Task: estimate the DFT-PBE result for cubic SnSrO3 (remark: doubtful).
Answer: hole effective mass mh* harmonically averaged over directions 1.020 m_e

Task: estimate the DFT-PBEsol result for SnSi2Ge3 (Cm) (Imm2 ordering).
Answer: cell volume per atom 23.6 Å³ per atom